First-principles data

ScMnGe [P-62m]; PBE; net magnetization 0.72 μB/atom
cubic ScCuZn2 [#225]; PBE; net magnetization 0.00 μB/atom
orthorhombic Na2ZnO2 [#72]; r²SCAN+U; net magnetization 0.00 μB/atom
tetragonal PbBiTh4N4 [#123]; PBEsol; net magnetization 0.00 μB/atom
monoclinic GaAl2N3 [#8]; HSE06; net magnetization 0.00 μB/atom
monoclinic Ca7NbSi2N9 [#11]; r2SCAN; net magnetization 0.00 μB/atom
monoclinic TlCr5Se8 [#12]; r2SCAN; net magnetization 1.07 μB/atom
orthorhombic sodium antimonate [#63]; r2SCAN; net magnetization 0.00 μB/atom
monoclinic MnRuOs3 [#10]; r2SCAN; net magnetization 0.00 μB/atom
Rb3SiS3 [C2/m]; r²SCAN+rVV10; net magnetization 0.00 μB/atom
Li2PdBi [F-43m]; PBE; net magnetization 0.00 μB/atom
trigonal Pb3FeSb8O24 [#162]; r²SCAN+U+rVV10 (remark: the magnetic order is undecided); net magnetization 0.11 μB/atom